Within r2SCAN+rVV10, a shorted capacitor of polar (Pca21) Hf0.5Zr0.5O2 (001) between Ti-ended TiN(111) electrodes (8 cation planes thick, ordered alloy, rock-salt TiN strained to fit the film, abrupt single-domain model, polarization counted from cubic fluorite, with 1/6 O added for each outermost cation at its top interface, polarized toward the top interface, at the interface that the polarization points away from) (remark: not checked against measurements) is found to have an areal density of contacts from the film's Hf to the electrode's Ti of 13.9 per nm², a shortest length of contacts from the film's Hf to the electrode's Ti of 2.94 Å and a mean length of contacts from the film's Hf to the electrode's Ti of 3.46 Å. An O atom (bonded to 1 In and 3 Zn; 3.44 Å from the defect) at an O vacancy (charge 0; the missing O was bonded to 2 Ga and 1 Zn; nearest metals Zn at 1.4 Å, Ga at 1.7 Å, Ga at 2.8 Å, Ga at 3.6 Å and In at 3.7 Å) in amorphous InGaZnO4 with a low mass density of 5.24 g cm⁻³ was studied in LAK on r2SCAN geometries (remark: such values missed their lab check; a learned potential made the glass), where its quadrupole coupling C_Q of ¹⁷O equals 1.68 MHz. The reaction B2H6(g) → BH3* + BH3(g) (dissociative adsorption) at the two atoms of one dimer (bare Ge and bare Ge) on otherwise H-covered Si(001)-2×1, with its top two layers of Ge (2.36 nm² cell) was studied in r2SCAN+rVV10 (remark: the saddle covers only part of the step), where its B-Ge distance at the transition state (a bond that the reaction forms) equals 2.40 Å, its B-B distance at the transition state (a bond that the reaction breaks) equals 1.90 Å, its B-H distance at the transition state (a bond that the reaction breaks, shorter of two) equals 1.34 Å, its B-H distance at the transition state (a bond that the reaction breaks, longer of two) equals 1.81 Å and its lower bound on the transition state's imaginary frequency equals 332 cm-1. Within r2SCAN+rVV10, P42/nmc-phase Hf0.5Zr0.5O2 with 3.12% Ge cation substitution and uncompensated vacancies on 1.56% of the O sites (stress-free, one quasi-random Zr16Hf15GeO63 cell) (remark: not checked against measurements; the tetragonal cell is distorted, and is tetragonal only on average; the atoms moved further after the cell was relaxed, which leaves some stress) is found to have a calculated band gap (counting any defect levels) of 3.16 eV. The recoil ejection of SiH from the surface of Si(111), with one H on each top Si atom, then modified (added H: 1.7 per nm²) (kick along the outward normal to the group SiH as a whole, which has 3 Si-Si bonds to the surface and whose Si lies 1.50 Å below the highest atom, 1.15 nm² cell at 0 K) was studied in PBEsol on r2SCAN geometries (remark: the same calculation in r2SCAN missed its lab check on differences between elements' cohesive energies), where its frozen-atom removal energy (to take neutral SiH far away with every atom frozen) equals 7.14 eV. wurtzite GaN co-doped with Mg (16.7% of cation sites) and Ti (16.7% of cation sites) ((0001) film at 0% biaxial strain, one quasi-random Ga32Mg8Ti8N48 cell) was studied in LDA (remark: not checked against measurements), where its electromechanical coupling kt² equals 4.3 %. the aqueous conversion of [In(C7H5O3)(OH)(H2O)4]⁺ (octahedral, singlet, ligand bound by 1 carboxyl O, protonated at phenolic O) to [In(C7H5O3)(OH)(H2O)3]⁺ (octahedral, singlet, ligand bound by 2 carboxyl O, protonated at phenolic O) (balanced by liquid water; ligand, in any protonation state: salicylate) was studied in LC-ωPBE-D3(BJ)/SMD//B3LYP-D4 with no outer waters (remark: not checked against measurements), where its standard Gibbs energy change at 25 °C equals 0.4 kJ/mol. The reaction Al(NMe2)* + 2 F* → Al vacancy + AlF2(NMe2)(g) at a top Al atom (originally bonded to 3 O and 3 F) on F-terminated α-Al2O3(0001) (15.3 F/nm²) (1.37 nm² cell) was studied in ωB97M-V//r2SCAN+rVV10 (remark: not checked against measurements), where its desorption energy of the etch product equals 3.67 eV. gaseous MoO2(acac)⁺ (singlet, cation of: (acetylacetonato)dioxomolybdenum) was studied in ωB97X-D3(BJ), where its Hirshfeld charge on the Mo atom equals 1.13 e, its Hirshfeld charge on each lone O on the central Mo equals -0.25 e and its Hirshfeld charge on the acetylacetonato ligand equals 0.38 e. Within HSE06-D3(BJ)//r2SCAN+rVV10, the reaction Si* + F* + CH3OH(g) → Si(OCH3)* + HF(g) at a top Si atom (originally bonded to 3 N and 1 F) on β-Si3N4(0001) slab whose surface carries 6.0 F atoms and 6.0 NH species per nm² (1.50 nm² cell) (remark: not checked against measurements) is found to have a reaction energy of the ligand's uptake of 0.33 eV. anatase TiO2:Ga,H (1 Ga replacing Ti, 1 interstitial H, 8-formula-unit cell) (lowest arrangement found, stress-free, space group P1) was studied in r2SCAN+rVV10 (remark: not checked against measurements), where its shortest lattice constant equals 3.767 Å, its middle lattice constant equals 3.775 Å, its longest lattice constant equals 9.583 Å, its volume per formula unit equals 34.06 Å³ and its largest displacement from an ideal site equals 0.44 Å. A Cd atom occupying a W lattice site (CdW) in 2H-tungsten disulfide was studied in r2SCAN+rVV10 (remark: the spin is unsure), where its unpaired electrons (charge -1) equals 1 and its local moment on the Cd atom (charge -1, in its PAW sphere) equals 0.01 μB. Within HSE06//r2SCAN+rVV10, 4H-SiC(0001), with one H on each top Si atom, after adsorbing 6.1 HF per nm² (0.98 nm² cell) (remark: a rebuilt layer, which a real surface needn't reach; on the hexagonally stacked one of this polytype's two terraces; r2SCAN+rVV10 missed its lab check on level shifts) is found to have a shift of the vacuum level from the unmodified surface (against the potential deep in the slab) of 0.77 eV. Within r2SCAN+rVV10, Cl(ads) on bare Ta(110), atomic adsorption (coverage 0.81 per nm²) is found to have a net Bader charge on the adsorbate of -0.72 e, a work function change on adsorption of -0.13 eV and a magnitude of the adsorbate's Hirshfeld spin moment of 0.00 μB. wurtzite GaN co-doped with Ca (8.33% of cation sites) and Hf (8.33% of cation sites) (stress-free, one quasi-random Ga40Ca4Hf4N48 cell, uniform polarization reversal through the layered hexagonal structure) was studied in r2SCAN+rVV10, where its mean travel of the anions relative to the cations equals 1.236 Å and its effective charge of an anion over its travel equals -3.00 e. Within HISS, an O vacancy near the interface of SiO2 on Si0.75Ge0.25(001) strained to Si (0.7 Å into the amorphous SiO2 from interface 2, at a site bonded to 2 Si) (remark: one site in one model; the same calculation in HSE06 missed its lab check) is found to have an effective correlation energy U (charge +1) of -1.33 eV. SiH3 adsorbed on the Ir(111) surface with 1.9 preadsorbed acetylacetonate ligands per nm² (1.61 nm² cell, acac: acetylacetonate) was studied in rev-vdW-DF2 (remark: a bond is so stretched that an adsorbate may be little more than its pieces), where its net Bader charge on the adsorbate equals 0.71 e, its work function change on adsorption equals -0.01 eV and its highest harmonic wavenumber of the adsorbate equals 2087 cm-1. Within RPBE on rescaled r2SCAN geometries, a free-standing 0.64 nm thick (100) film of TiN (space group Fm-3m) (3 atomic layers, with 5.6 N atoms/nm² adsorbed in an ordered layer on the top face) is found to have a density of states at the Fermi level (per atom of the conductor) of 0.412 states/(eV atom). the CsCl-type NiAl(110) / about 10 Å of melt-quenched W2N / CsCl-type NiAl(110) junction (the lowest in energy of 3 small samples, listed from the bottom up, close-packed rows parallel) was studied in r²SCAN (remark: this method missed its lab check; a learned potential made the glass; the film has reacted with the leads), where its rigid work of separation (at the weakest rigid cut) equals 3.12 J/m², its relaxed work of separation (at the weakest rigid cut) equals 1.86 J/m², its rigid work of separation (between the lower NiAl and the W2N) equals 3.12 J/m² and its rigid work of separation (between the W2N and the upper NiAl) equals 4.27 J/m². A Si atom (bonded to 4 Si at 2.35 to 2.39 Å; 2.3 Å from the defect's centre; 3.3 Å into the Si from the interface) at a Si vacancy (charge -1; spin moment 1 μB; 4.8 Å into the Si from the interface) in a stack of (001)Si/SiO2 structure (model no. 3) was studied in HSE06 ΔSCF (remark: atoms' shifts narrowly missed their lab check; one small model of the interface; the mean of any spin-split line; atoms move off their sites; the frozen core made Si's shifts 12% too large in test molecules), where its core-level Si 2p binding-energy shift (relative to the mean line inside the Si without the defect) equals -0.42 eV. An O vacancy (VO) in hafnium oxide (space group No. 29) (charge +1, spin 1/2, on the O site with 3 Hf at a mean 2.10 Å, about C1 symmetry, nucleus: Hf with 6 O at 2.10 to 2.20 Å, with the most spin) was studied in r2SCAN on HSE06 geometries (remark: hardly checked against measurements for such a metal; the electron may be partly the host's own; the orbital term is left out, and may be large; the isotropic part lacks core polarization), where its isotropic ¹⁷⁷Hf hyperfine coupling a equals 199 MHz and its axial ¹⁷⁷Hf hyperfine coupling b (A∥ = a + 2b) equals 13.2 MHz. Mo on B's site in BN (space group F-43m) (charge +1, 2 unpaired electrons, no free-carrier scattering, 1e20 defects/cm³, 300 K, relaxation-time approximation) was studied in PBEsol (partly with r2SCAN force constants) + T-matrix and Boltzmann transport (remark: the same calculation in r2SCAN missed its lab check on dopants that give free carriers; the defect's scattering is probably a little low; leaves out scattering by the defect's spin or reorientation; from a small supercell, whose images affect the defect strongly), where its phonon frequency (below which 50% of the heat is carried) equals 12 THz and its phonon mean free path (below which 50% of the heat is carried) equals 96 nm. gaseous Rh(allyl)(CO)3 was studied in PBE0-D3(BJ), where its dipole moment equals 2.09 D, its HOMO energy equals -6.55 eV, its calculated HOMO-LUMO gap equals 5.56 eV, its zero-point energy equals 250.1 kJ/mol, its standard entropy at 298 K equals 443 J/(mol K) and its harmonic wavenumber of the strongest infrared band equals 2119 cm-1. Within PBE0-D3(BJ)//ωB97X-D3(BJ), gaseous RhFCl2 (name: dichlorofluororhodium) is found to have an electronic energy of the singlet relative to the triplet of 0.34 eV and an electronic energy of the quintet relative to the triplet of 0.47 eV. Within PBEsol + Boltzmann transport with a constant relaxation time, Al2LiRh (space group No. 225) (r2SCAN structure) (remark: the same calculation in r2SCAN missed its lab check on Hall coefficients for a constant mean free path) is found to have an ordinary weak-field Hall coefficient at 295 K (negative if electron-like) of 0.698 ×10⁻¹⁰ m³/C. Within DLPNO-CCSD(T)/CBS//B3LYP-D4 plus ωB97M-V/SMD solvation, Si-O bond breaking by the HF/H3O⁺ pair in the water-solvated Si(CH3)(OH)2-OSiH3 cluster model of a low-dielectric-constant organosilicate (3 further explicit waters, etchant at 1 mol/L, its parts already together, associative path) (remark: this method missed its lab check) is found to have a Gibbs energy barrier at 25 °C (largest rise from the reactants or any minimum reached first) of 71.8 kJ/mol and a log10 of the Eyring rate per bond in s⁻¹ (25 °C, 1 mol/L of preassociated etchant) of 0.2. Within ωB97M-V without VV10//ωB97X-D3(BJ), gaseous Sn(allyl) (name: (allyl)tin) (remark: not checked against measurements) is found to have a mean static electronic polarizability of 13.3 Å³. The reaction Si-O + HCl → Si-Cl + H-O of one molecule with one Si-O bond in amorphous SiO2 with one OH group to six Si (modelled as Si36O75H6) (at one 1.61 Å bond picked for a low transition state, with the attacked Si bonded to 4 O, and the leaving O to 2 Si at an angle of 140° to the bond) was studied in transition-state theory on r2SCAN+rVV10 (remark: not checked against measurements; the glass is a bond-switching model; the highest of 2 saddles; rough, as the saddle's unstable mode wasn't resolved; a higher saddle may lie on the way; no tunnelling or back reaction), where its log10 of the prefactor in s⁻¹ (including the zero-point term, 900 °C) equals 10.7. the F-transfer step from adsorbed CF2C(O)CCO to the Cu(111) surface, CF2C(O)CCO* → CFC(O)CCO* + F* was studied in harmonic transition-state theory on r2SCAN+rVV10//rev-vdW-DF2 (remark: the same calculation in rev-vdW-DF2 missed its lab check on barriers), where its log10 of the forward rate constant in s⁻¹ (200 °C) equals 7.8, its log10 of the forward rate constant in s⁻¹ (300 °C) equals 8.8, its log10 of the forward rate constant in s⁻¹ (400 °C) equals 9.4 and its log10 of the backward rate constant in s⁻¹ (300 °C, per site at unit coverages) equals 4.8. Within HSE06 on r2SCAN+rVV10 geometries, Mg-doped antipolar orthorhombic Pbca Hf0.5Zr0.5O2 with 3.12% Mg on the cation sites and 1.56% charge-compensating O vacancies on the O sites (clamped to the polar phase's (111) plane at +2% biaxial strain, in its own lowest orientation, one quasi-random Zr16Hf15MgO63 cell) (remark: not checked against measurements) is found to have a highest filled level relative to the polar Pca21 film's (aligned at the anions) of -0.07 eV and a lowest empty level relative to the polar Pca21 film's (aligned at the anions) of 0.04 eV. Within HSE06 on r2SCAN+rVV10 geometries, Sr-doped antipolar orthorhombic Pbca ZrO2 with 3.12% Sr on the cation sites and 1.56% charge-compensating O vacancies on the O sites (clamped to the polar phase's (111) plane at +3% biaxial strain, in its own lowest orientation, one quasi-random Zr31SrO63 cell) (remark: not checked against measurements) is found to have a calculated band gap (counting any defect levels) of 5.21 eV. the reaction MoO2I* → MoOI* + O* on Mo(321) was studied in harmonic transition-state theory on optB88-vdW//rev-vdW-DF2 (remark: the same calculation in rev-vdW-DF2 missed its lab check on barriers), where its log10 of the forward rate constant in s⁻¹ (200 °C) equals 11.3, its log10 of the forward rate constant in s⁻¹ (300 °C) equals 11.6, its log10 of the forward rate constant in s⁻¹ (400 °C) equals 11.8 and its log10 of the backward rate constant in s⁻¹ (300 °C, per site at unit coverages) equals 4.6.